* the gas-phase ligand exchange VCl4 + SiH3N(CH3)2 → V(N(CH3)2)Cl3 + SiH3Cl: PBE0-D3(BJ)//ωB97X-D3(BJ) (remark: not checked against measurements) ΔH‡ (298 K, doublet path, vs. separated reactants) 15.9 kJ mol⁻¹
* gas-phase oxidative-addition pathway from Co(CO)2(NO) + HBr to CoHBr(CO)2(NO): PW6B95-D3(BJ)//ωB97X-D3(BJ) (remark: the same calculation in ωB97M-V missed its lab check on activation energies; spin-contaminated) ΔH‡(298 K) relative to separated reactants on the singlet surface -9.6 kJ mol⁻¹
* the gas-phase oxidative addition RhCl(PF3) + HF → RhHClF(PF3): PBE0-D3(BJ)//ωB97X-D3(BJ) (remark: the same calculation in ωB97M-V missed its lab check on activation energies) ΔH‡(298 K) relative to separated reactants on the triplet surface 127.8 kJ mol⁻¹
* gas-phase formation of SiBr3NHC(CH3)3 and HBr from SiBr4 and (CH3)3CNH2 by protonolysis: PW6B95-D3(BJ)//ωB97X-D3(BJ) (remark: the same calculation in ωB97M-V missed its lab check on activation energies) ΔH‡(298 K) relative to separated reactants on the singlet surface 35.1 kJ mol⁻¹
* gas-phase formation of SiCl2(NH2)2 and H2 from SiHCl2NH2 and NH3 by protonolysis: PW6B95-D3(BJ)//ωB97X-D3(BJ) (remark: the same calculation in ωB97M-V missed its lab check on activation energies) ΔH‡(298 K) relative to separated reactants on the singlet surface 124.4 kJ mol⁻¹
* vapor-phase ligand metathesis of WH(O)Cl3 with AlH3 giving WH2(O)Cl2 and AlH2Cl: PBE0-D3(BJ)//ωB97X-D3(BJ) (ωB97X-V for some structures) (remark: not checked against measurements) ΔH‡(298 K) relative to separated reactants on the singlet surface -12.2 kJ mol⁻¹
* gas-phase protolysis Pt(CH3O)(MeCp)(CH3)2 + CH3OH → Pt(CH3O)2(MeCp)(CH3) + CH4: PBE0-D3(BJ)//ωB97X-D3(BJ) (remark: the same calculation in ωB97M-V missed its lab check on activation energies; part of the path wasn't followed, so the barrier may be higher) ΔH‡(298 K) relative to separated reactants on the singlet surface 148.4 kJ mol⁻¹
* the gas-phase protolysis Zr(OH)2Cl2 + H2O → Zr(OH)3Cl + HCl: r2SCAN-D4//ωB97X-D3(BJ) (remark: the same calculation in ωB97M-V missed its lab check on activation energies; the saddle lies below the separated products) ΔH‡(298 K) relative to separated reactants on the singlet surface 10.2 kJ mol⁻¹
* gas-phase formation of Ga(CH3)(OH)2 and CH4 from Ga(CH3)2(OH) and H2O by protonolysis: PW6B95-D3(BJ)//ωB97X-D3(BJ) (remark: the same calculation in ωB97M-V missed its lab check on activation energies) ΔH‡(298 K) relative to separated reactants on the singlet surface 55.9 kJ mol⁻¹
* SiH(CH3)3 + SiCl2 → CH3SiH(CH3)SiCl2CH3 (insertion, gas phase): ωB97M-V//ωB97X-D3(BJ) (remark: this method missed its lab check on activation energies) ΔH‡(298 K) relative to separated reactants on the singlet surface 105.9 kJ mol⁻¹
* gas-phase formation of Ta(OH)3Cl2 and HCl from Ta(OH)2Cl3 and H2O by protonolysis: CCSD(T)//ωB97X-D3(BJ) (remark: the same calculation in ωB97M-V missed its lab check on activation energies; its basis overbinds saddles with such heavy atoms, so the barrier is probably too low) ΔH‡(298 K) relative to separated reactants on the singlet surface -0.4 kJ mol⁻¹
* gas-phase oxidative addition Mo(EtCp)2 + Si2H6 → Mo(EtCp)2(SiH3)2: r2SCAN-D4//ωB97X-D3(BJ) (remark: the same calculation in ωB97M-V missed its lab check on activation energies) ΔH‡(298 K) relative to separated reactants on the triplet surface 31.8 kJ mol⁻¹
* vapor-phase ligand metathesis of WCl6 with GeH4 giving WHCl5 and GeH3Cl: ωB97M-V//ωB97X-D3(BJ) (remark: not checked against measurements; part of the path wasn't followed, so the barrier may be higher) ΔH‡(298 K) relative to separated reactants on the singlet surface 90.5 kJ mol⁻¹
* gas-phase formation of WCl2F3 and HCl from WCl3F2 and HF by protonolysis: PW6B95-D3(BJ)//ωB97X-D3(BJ) (remark: the same calculation in ωB97M-V missed its lab check on activation energies; the saddle lies below the separated products; strong spin-orbit coupling is left out) ΔH‡ (298 K, doublet path, vs. separated reactants) -19.4 kJ mol⁻¹
* Si(CH3)4 + SiHCl → CH3SiHClSi(CH3)2CH3 (insertion, gas phase): PW6B95-D3(BJ)//ωB97X-D3(BJ) (remark: the same calculation in ωB97M-V missed its lab check on activation energies) ΔH‡(298 K) relative to separated reactants on the singlet surface 55.4 kJ mol⁻¹
* vapor-phase ligand metathesis of SiBr4 with GeH4 giving SiHBr3 and GeH3Br: r2SCAN-D4//ωB97X-D3(BJ) (remark: not checked against measurements) ΔH‡(298 K) relative to separated reactants on the singlet surface 178.5 kJ mol⁻¹